crystal & symmetry & case & theory & remark & result \\
\hline
InAl$_3$P$_4$ & P3m1, #156 & +3% biaxial strain in the (11-20) plane & PBE & - & computed direct gap E$_g$,dir 1.314 eV \\
TiSiO4 & C2 & +1.5% biaxial strain in the (100) plane & rigid-ion Morse (force field) & - & volume per atom 18.7 Å^3/atom \\
LaYO$_3$ & P3m1, #156 & -1.5% uniaxial strain along [1-100] & PBE & - & volume per atom 15.3 Å^3/atom \\
Ta$_2$Mo$_2$O$_{11}$ & R$\bar{3}$m, #166 & +2.25% uniaxial strain along [11-20] & PET-OMat-S+D3(BJ) (machine-learned potential) & - & total energy per atom referenced to zero strain 2.838 meV/atom; uniaxial stress (+ tensile, − compressive) 2.606 GPa \\
NaAgO & P$\bar{4}$3m, #215 & - & PBE & doubtful: it includes the strain energy of another functional's geometry & formation enthalpy -0.58 eV/atom \\
CrTi$_6$C$_4$Ge & P$\bar{6}$m2, #187 & - & PET-OMat-S (machine-learned potential) & - & formation enthalpy -0.69 eV/atom \\
WMoS$_2$Te$_2$ & - & free-standing 2D crystal & rev-vdW-DF2 & - & ionization potential 5.12 eV \\
As$_2$SeTe$_2$ & - & free-standing 2D crystal, on the lattice of Sb2SeTe2 & HSEsol & - & computed E$_g$ 0.49 eV \\